Simulation summary

PBE gives Pb substituting for In in wurtzite InSb (P63mc) (5.56% Pb) (remark: doubtful) a net spin moment of the cell of 0.242 μB and a largest spin moment on one atom of 0.020 μB.
PET-MAD-S 1.6 (machine-learned potential) predicts that ordered SnS0.5Se0.5 (R-3m) has a volume of 26.0 Å³ per atom.
MACE-MPA-0 (machine-learned potential) gives GeInO7ScSi (P1) a formation energy of -2.55 eV per atom.
LDA predicts that Co2NiCu2 (Immm) has a theoretical band gap of 0.00 eV.